Calculated properties

monoclinic Cu3Ga3Se2Te4 (space group C2), nickel on the copper site (site 3 of 3), 16.7% Ni
functional: HSE06
calculated largest energy gap near the Fermi level: 1.117 eV
calculated HOMO-LUMO gap: 1.117 eV
total magnetic moment per cell: 1 μ_B
maximum local spin moment: 0.953 μ_B

orthorhombic CsCrI3 (space group Pbcn), chlorine on the iodine site (site 1 of 2), 1 in 24
functional: r²SCAN
calculated largest energy gap near the Fermi level: 0.883 eV
calculated HOMO-LUMO gap: 0.000 eV

cubic HfPdAgIn (110) surface (space group F-43m), 7.0 Å film
functional: MGGAC
remark: doubtful
electronic density of states near the Fermi level (within about 0.2 eV): 0.767 states/eV per atom

orthorhombic Pb7SSe4Te2 (space group Fmm2)
functional: LDA
calculated largest energy gap near the Fermi level: 0.322 eV
calculated HOMO-LUMO gap: 0.322 eV

orthorhombic LaYO3 (space group Imma), calcium on the lanthanum site, 1 in 6
functional: r²SCAN
lattice constant a: 6.004 Å
b lattice parameter: 8.708 Å
cell length c: 5.926 Å
average nearest-neighbor distance at the 5-coordinate dopant site: 2.397 Å
volumetric strain based on volume per atom: 0.207 %

TiClI2 (space group Cmcm)
functional: r2SCAN+D3(BJ)
lattice constant a: 12.77 Å
b lattice parameter: 6.497 Å
cell length c: 6.399 Å

monoclinic BiInSb2Se6 (space group Cm)
functional: MACE-MPA-0+D3(BJ) (machine-learned potential)
ΔHf: -0.4 eV per atom

tetragonal Mn2Rh2CoIrSi2 (space group P-4m2)
functional: PBEsol+DMFT
maximum long-time d-shell magnetic moment in the paramagnetic phase: 3.701 μ_B
max. d-shell μ_inst: 3.833 μ_B

NbRhNi (space group Amm2), (100) surface, 9.6 Å film
functional: PBEsol
electronic density of states near the Fermi level (within about 0.2 eV): 0.811 states/eV per atom

monoclinic LiAg3Ru2O6 (010) surface (space group C2/m), 13.3 Å film
functional: PET-OMat-S (machine-learned potential)
specific surface energy: 1.0 J/m2

tetragonal Co2WSi2 (100) surface (space group I4/mmm), 3.5 Å film
functional: HSE06
remark: doubtful: it includes the strain energy of another functional's geometry
specific surface energy: 1.7 J/m2

IrNi4, thin (100)-oriented layer, about 8 Å thick ({310} on the underlying cubic axes), with Pt for the outermost Ni
functional: PBEsol
electronic density of states near the Fermi level (within about 0.2 eV): 1.654 states/eV per atom
spin polarisation in the vicinity of the Fermi level: -13.89 %
maximum local spin moment: 0.600 μ_B

hexagonal Ti2Sn (space group P63/mmc), lead on the titanium site (11-fold site), 1 in 24
functional: r²SCAN
lattice constant a: 4.759 Å
cell length c: 5.676 Å
average nearest-neighbor distance at the 11-coordinate dopant site: 3.005 Å
volumetric strain based on volume per atom: 2.247 %

rhombohedral Zn4Al (10-11) surface (space group R-3m), 9.6 Å film
functional: HSE06
work function φ: 4.1 eV

MoRu5Co (space group P3m1)
functional: HSE06
electronic density of states near the Fermi level (within about 0.4 eV): 0.684 states/eV per atom
maximum local spin moment: 2.224 μ_B

tetragonal VCuGa2 (space group P4/mmm), neutral vacancy on the gallium sublattice, 32-atom cell
functional: HISS
electronic density of states near the Fermi level (within about 0.4 eV): 0.275 states/eV per atom

cubic WCr3 (space group Fm-3m), neutral oxygen at an interstitial site, 32-atom cell
functional: r²SCAN
maximum change in position of a host atom: 0.324 Å

trigonal ordered Hf0.25Zr0.75S0.25Te1.75 (space group P3m1)
functional: r2SCAN+D3(BJ)-ATM
electronic density of states near the Fermi level (within about 0.4 eV): 0.220 states/eV per atom

tetragonal Y2RuAgC (space group P4/mmm), platinum on the silver site, 1 in 6
functional: r²SCAN
electronic density of states near the Fermi level (within about 0.4 eV): 0.460 states/eV per atom

orthorhombic SrI2 (010) surface (space group Pbca), 22.7 Å film
functional: HSE06
average nearest-neighbour interatomic distance: 3.300 Å
slab thickness between the outermost nuclei: 22.04 Å
smallest interatomic separation: 3.205 Å

rhombohedral Fe3Ga2 (11-20) surface (space group R-3m), 4.0 Å film
functional: HSE12
remark: doubtful: the cells may be in different spin or electronic states, so their differences needn't come from the stated change
work function φ: 4.4 eV

ZrTaMo2S8 (space group P-6m2), neutral Mo vacancy, 36-atom cell, from the pure elements
functional: rMS-RPBEl
remark: doubtful: it includes the strain energy of another functional's geometry
defect formation enthalpy ΔHf: 5.7 eV

CdSiP2 chalcopyrite, nickel on the cadmium site, 1 in 10
functional: HSE06
remark: doubtful
calculated largest energy gap near the Fermi level: 1.119 eV
experimental value: undoped CdSiP2 (I-42d): band gap = 2.2 eV

orthorhombic Mn5Fe (space group Cmmm)
functional: MACE-MPA-0 (machine-learned potential)
ΔHf: 0.0 eV per atom

FeNiB2 (space group P21/m), (010) surface, 7.5 Å film
functional: PBEsol
average nearest-neighbour interatomic distance: 1.924 Å
slab thickness between the outermost nuclei: 5.939 Å
smallest interatomic separation: 1.764 Å

tetragonal Ti3Cu2Ga (110) surface (space group P4/mmm), 7.9 Å film
functional: r²SCAN
average nearest-neighbour interatomic distance: 2.614 Å
slab thickness between the outermost nuclei: 6.181 Å
smallest interatomic separation: 2.509 Å

tetragonal ordered W0.5Mo0.5Ge0.5Si1.5 (space group P4/mmm), neutral vacancy on the silicon sublattice (next to 1 Mo, 5 Si and 4 W), 48-atom cell, from the pure elements
functional: optPBE-vdW
remark: doubtful: it includes the strain energy of another functional's geometry
defect formation enthalpy ΔHf: 2.1 eV

hexagonal WRh5 (10-10) surface (space group P-62m), 8.1 Å film
functional: HSE06
remark: doubtful: it includes the strain energy of another functional's geometry
specific surface energy: 2.8 J/m2

tetragonal YMn2GeSi (100) surface (space group I4mm), 3.9 Å film
functional: PBEsol+DMFT
maximum long-time d-shell magnetic moment in the paramagnetic phase: 3.060 μ_B
max. d-shell μ_inst: 3.317 μ_B

tetragonal Sr3BeN2O (space group P4/mmm)
functional: BEEF-vdW
hole effective mass (harmonic mean over directions): 0.740 m₀

hexagonal Hf2CSi (space group P63/mmc), neutral hafnium interstitial, 32-atom cell
functional: SOGGA
electronic density of states near the Fermi level (within about 0.4 eV): 0.383 states/eV per atom

orthorhombic Ti5Si (space group Cmmm)
functional: PBEsol
remark: doubtful: it relaxed to a cell whose proportions differ from the given one's by over 8%
average volume per atom: 16 Å3/atom